{"formula": "gas-phase dissociative ionization e⁻ + Ru(EtCp)Et(CO)2 → Ru(EtCp)(CO)2 + C2H5⁺ + 2 e⁻", "xc": "r2SCAN-D4//ωB97X-D3(BJ)", "remark": "not checked against measurements", "thermochemical threshold at 0 K [eV]": 10.30}
{"formula": "180° polarization domain wall on the (100) plane of orthorhombic HfO2 (space group No. 29, Pca2_1)", "case": "with polar layers in register and the tetragonal pattern intact, strained -1% biaxially in the plane normal to the polar axis", "xc": "r2SCAN meta-GGA", "remark": "not checked against measurements", "domain-wall energy [mJ/m²]": 274, "barrier for rigid one-step wall motion, O staying in its cation tetrahedron [mJ/m²]": 102.8, "change in polarization across the wall, with oxygen staying in its cation tetrahedron [μC/cm2]": 110.9}